First-principles data

According to DSH+SOC, C$_{4}$H$_{7}$I$_{2}$NS$_{2}$ in Cc (under uniaxial strain of +0.8% in the [010] direction) has a computed bandgap of 4.06 eV.